Crystal, Theory, Remark, Cahill-Pohl minimum thermal conductivity at 300 K [W/m-K], Cahill–Pohl κ_min in the high-temperature limit [W/m-K], Longitudinal sound velocity [km/s], Transverse sound velocity [km/s]
glassy 42.9In2O3-42.9SnO2-14.3ZnO (mol%), r2SCAN+rVV10, a learned potential made the glass, 0.90, 1.0, 5.01, 2.45